First-principles data

We ran r2SCAN+rVV10 on the reaction Si-H* + RuCp2 → Si-Ru(C5H5)* + CpH (RuCp2 = bis(cyclopentadienyl)ruthenium) on Si(100)-(2×1), with one H on each dimer atom (1.18 nm² cell) (remark: not checked against measurements) and found that its ΔEr for forming the adsorbed products from the non-interacting reactants is 1.12 eV, its ΔE, separated reactants → separated products is 1.74 eV and its desorption energy E_des of the gas-phase product is 0.63 eV. We ran rev-vdW-DF2 on the reaction Ti(CH3CH(CH2)CH3)Cl3* → Ti(CH3C(CH2)CH3)Cl3* + H* on Al-terminated γ-TiAl(110) (remark: this method puts whole depositions too far uphill) and found that its energy change of the surface reaction, each species adsorbed on its own is 0.16 eV. We ran rev-vdW-DF2 on the reaction Ir(cyclo[CH2CHCHCHCHCH])(EtCp)* → Ir(EtCp)* + cyclo[CH2CHCHCHCHCH]* on Ir(111) (remark: this method puts whole depositions too far uphill) and found that its energy change of the surface reaction, each species adsorbed on its own is -0.89 eV. When the reaction HfCp2Me2 → Hf(C5H5)2Me* + Me* (HfCp2Me2 = bis(cyclopentadienyl)dimethylhafnium) at a full inhibitor layer of bis(dimethylamino)dimethylsilane (bound by SiMe2(NMe2)2 → SiC4H12N* + C2H6N*; 1.3 per nm²) on bare W(110) surface (1.48 nm² cell) is calculated with r2SCAN+rVV10 (remark: not checked against measurements; the inhibitors move aside, over an unknown barrier), the ΔEr for forming the adsorbed products from the non-interacting reactants is 0.84 eV. When SiH₃F* ⟶ SiH₂F* + H* at the Si-terminated (011) facet of IrSi (lattice constants b < a < c) is calculated with optB88-vdW//rev-vdW-DF2 (remark: not checked against measurements), the energy change of the surface reaction, each species adsorbed on its own is -1.40 eV. We ran optB88-vdW//r2SCAN+rVV10 on the reaction Ru(tmm)(CO)3 → Ru(tmm)(CO)2* + CO (Ru(tmm)(CO)3 = tricarbonyl(trimethylenemethane)ruthenium) at a full inhibitor layer of 3-hexyne (bound by hexyne + H* → C6H11*; 3.0 per nm²), less one molecule per cell, on hydroxylated m-ZrO₂(-111) slab carrying 4.5 bridging OH per nm² (1.33 nm² cell) (remark: not checked against measurements; the reference layer relaxed to a lower form) and found that its ΔEr for forming the adsorbed products from the non-interacting reactants is 0.97 eV. We ran RPBE//rev-vdW-DF2 on CH₃CH₂C(O)CHCHC* dissociation to CH₃CHC(O)CHCHC* + H* at the (211) surface of rhodium (remark: not checked against measurements) and found that its energy change of the surface reaction, each species adsorbed on its own is -0.02 eV. We ran r2SCAN+rVV10 on the etch step (*Ge)2(*SiF)GeF → the surface without it + GeF2(g) (GeF2 leaving, with its neighbour's F) on F-terminated Si₀.₅Ge₀.₅(100)-(2×1) surface with one F per dimer atom (1.22 nm² cell) (remark: this method missed its lab check on desorption; for the first to leave a perfect terrace; one random arrangement of the alloy) and found that its ΔE to the separated products is 4.56 eV and its desorption energy of the product molecule is 0.85 eV.